DFT results

Q: What does r2SCAN+rVV10 give for a freestanding (101)-oriented HfO2 thin film 8 cation layers thick, cut from the ferroelectric orthorhombic Pca2_1 phase (polar axis ∥ c, double-sided HCl adsorption at 1 per 36 Å² per face) (remark: not checked against measurements; includes the effect of the field from its faces' net charge; it may have no barrier to the lower form; only metastable)?
A: The excess stress per surface in the direction of the 5.01 Å cell edge (positive values tensile) is -2.77 N/m, the excess stress per surface transverse to the 5.01 Å cell edge (positive values tensile) is 1.15 N/m and the magnitude of the excess shear stress per face along the 5.01 Å cell edge is 0.59 N/m.